DFT results

When AuBaPb3 (I4mm) is calculated with DFT (PBEsol), the V/N is 30.9 Å³ per atom.